Calculated properties

[DFT-r2SCAN] non-crystalline InGaZnO4 formed by cooling at 270 kelvin per picosecond, Zn atom (neighbours O at 1.93, 1.98, 2.02 and 2.11 Å; nearest metal Ga at 2.75 Å; 2.3 Å from the defect) at interstitial H (charge +1; as a hydroxyl; nearest metals Zn at 2.3 Å, Zn at 2.6 Å, In at 2.7 Å, Ga at 2.7 Å and Zn at 2.7 Å) (remark: not checked against measurements; a learned potential made the glass; without the cell's charged background, about 0.2 eV higher per unit of positive charge; with the core hole its sign may differ): Zn 1s XPS binding energy shift (initial-state approximation) referenced to the mean of all Zn sites in the defect-free film = 0.47 eV, initial-state Zn 1s core-level shift (CLS) from the same atom's binding energy in the pristine structure = 0.41 eV
[binary-encounter-Bethe (BEB) theory on G0W0 levels//ωB97X-D3(BJ)] gaseous AlH2(NEtMe), name: (ethylmethylamido)dihydridoaluminium (remark: not checked against measurements): total EI cross section (70 eV) = 15.3 Å², total EI cross section (100 eV) = 14.7 Å², total EI cross section (200 eV) = 11.4 Å², total EI cross section (500 eV) = 6.54 Å², total EI cross section (1000 eV) = 3.93 Å²
[DFT-r2SCAN] NiSi2 [Fm-3m], fluorite-type structure, in tension along [111], other stresses relaxed: ε_trans along [1-10] at ε_axial = +1% = -0.2 %, ε_trans along [1-10] at ε_axial = +2.5% = -0.6 %, ε_trans along [1-10] at ε_axial = +5% = -1.3 %, ε_trans along [1-10] at ε_axial = +7.5% = -2.0 %, ε_trans along [1-10] at ε_axial = +10% = -2.5 %, ε_trans along [1-10] at ε_axial = +12.5% = -3.0 %
[ωB97X-D3(BJ)] transition state of the gas-phase protolysis YCp3 + HI → YCp2I + CpH, singlet path: absolute frequency of the imaginary mode = 294 cm⁻¹, Σq_Hirshfeld (atoms of reactant 1) = -0.05 e
[r2SCAN+rVV10] hydroxylated α-Al2O3(0001), with 15.3 bridging OH per nm², reaction O-H* + Si(OMe)4 → O-Si(OMe)3* + MeOH (first ligand exchange), 1.37 nm² cell (remark: this method missed its lab check on barriers): activation energy Ea measured from the adsorbed state = 0.74 eV, E(TS) − E(separated reactants) = -0.14 eV, reverse activation barrier Ea,r with respect to the adsorbed products = 1.10 eV, largest energy rise from any state to any later state along the reaction coordinate, including product desorption = 0.75 eV
[DD-PBE0 on HSE06 geometries] MgO, Ga_Mg–V_Mg pair, charge +1, spin 1, about C2v symmetry, nucleus: Mg with 6 O at 2.04 to 2.15 Å, 2.15 Å from the atom with the most spin, mean of 4 alike (remark: the isotropic part lacks core polarization): isotropic part of the ²⁵Mg hyperfine tensor = 1.07 MHz, b(²⁵Mg) = (A∥ − a)/2 = -0.12 MHz
[DFT-r2SCAN] amorphous In-Ga-Zn oxide (In:Ga:Zn = 3:2:1), Zn atom (bonded to 4 O at 1.90 to 2.03 Å), defect-free, quenched sample 8 (remark: such values missed their lab check; a learned potential made the glass): ⁶⁷Zn NMR quadrupolar coupling parameter C_Q = -22.1 MHz, ηQ = 0.31
[DFT-PBEsol] monoclinic HfO2(001) surface after amination, with 3.8 bridging NH2 per nm² and 3.8 bridging OH per nm², band of the Hf-N stretch of NH bonded to two Hf and Mo (mixed with the antisymmetric Hf-O stretch of OH bonded to two Hf; bend of OH bonded to two Hf and Mo; one mode per cell) at the reacting site after the step N-H* + MoO2Cl2 → N-MoO2Cl* + HCl, 1.1 nm² cell (remark: such values missed their lab check in r2SCAN+rVV10; the product may have lower forms; less sure, as it couples to atoms that were held): harm. freq. = 600 cm⁻¹